Task: estimate the r2SCAN+rVV10 result for Y- and V-codoped o-Hf₀.₅Zr₀.₅O₂ (Pca2₁), Y at 9.38% and V at 9.38% of the cation sublattice (zero stress, single Hf₁₃Zr₁₃Y₃V₃O₆₄ SQS, single domain, axis 1 ∥ long axis, axis 3 ∥ P (fluorite reference)) (remark: the polar phase is strongly distorted).
Answer: elastic stiffness coefficient C33, clamped-ion contribution 436 GPa